Formula & System & Method & Remark & a_iso(⁶⁷Zn) [MHz] & Smallest-magnitude principal value of the ⁶⁷Zn hyperfine tensor [MHz] & ⁶⁷Zn hyperfine principal value (intermediate in magnitude) [MHz] & Principal ⁶⁷Zn hyperfine coupling constant of largest magnitude [MHz] \\
\hline
reduced-density amorphous InGaZnO4 (ρ = 4.75 g cm⁻³) & Zn atom (neighbours O at 1.86, 1.95, 2.00 and 2.18 Å; nearest metal Ga at 2.86 Å; 4.53 Å from the defect) at interstitial H (charge 0; as H on metal; nearest metals Zn at 1.6 Å, In at 2.1 Å, Zn at 3.2 Å, In at 3.5 Å and Ga at 3.6 Å) & DFT-r2SCAN & a learned potential made the glass; the structure isn't a minimum in HSE06; the isotropic part lacks core polarization; this form is never the stable one in HSE06 & -4.3 & -1.4 & -4.4 & -7.0 \\